Simulation summary

## lutetium pyrogermanate (space group C2/m), (1 1 0) facet, 16.1 Å thick film
HLE16 results
ionization potential (IP): 8.3 eV

## YSeO3F (space group P21/c), (001) surface, 3.5 Å film
vdW-DF3-opt2 results
ionization potential (IP): 7.6 eV

## BeZn2Te3 (space group Imm2), (1 0 0) facet, 6.3 Å thick film
r²SCAN+rVV10 results
ionization potential (IP): 5.6 eV

## orthorhombic yttrium nickelate perovskite, (1 0 0) facet, 5.5 Å thick film
HSE results
ionization potential (IP): 6.9 eV

## SmTlSe2 (space group R-3m), (11-20) facet, 4.2 Å thick film
mBEEF results
ionization potential (IP): 5.2 eV

## ZrTi2SnSe8, two-dimensional (2D) nanosheet
HSE results
ionization potential (IP): 6.1 eV

## SrGaAlSe4 (space group P4/nbm), (100) surface, 15.3 Å film
r²SCAN results
ionization potential (IP): 6.3 eV

## potassium tetrachloroaurate (space group P2_1/c), (0 0 1) facet, 18.1 Å thick film
r²SCAN-L results
ionization potential (IP): 6.5 eV